Computed values

(11-20) rhombohedral Ba2PdSe surface (R-3m), 4.6 Å thick film / DFT (r2SCAN) / surface formation energy: 0.5 J/m^2
InGaAlP3 (Cmc21), (110) surface, 7.7 Å film / HISS (remark: doubtful: it includes the strain energy of another functional's geometry) / surface formation energy: 0.8 J/m^2
Ir4Cu (I4/m), (101) surface, 12.8 Å film / vdW-DF-cx (remark: doubtful: it includes the strain energy of another functional's geometry) / surface formation energy: 3.7 J/m^2
(100) monoclinic ordered AgBS0.5Se1.5 surface (C2), 13.5 Å thick film / PET-MAD-S 1.6 (machine-learned potential) / surface formation energy: 0.4 J/m^2
TiV (P4/nmm), (001) surface, 19.3 Å film / DFT (r2SCAN) / surface formation energy: 1.5 J/m^2
(110) cubic HfNi2Ga surface (Fm-3m), 4.2 Å thick film / DFT (r2SCAN) / surface formation energy: 1.8 J/m^2
(10-11) rhombohedral Ag2CuAl2 surface (R-3m), 9.9 Å thick film / HISS (remark: doubtful: it includes the strain energy of another functional's geometry) / surface formation energy: 1.0 J/m^2
La2NiAl4Ge2 (I4/mmm), (101) surface, 4.1 Å film / PET-OMat-S (machine-learned potential) / surface formation energy: 1.1 J/m^2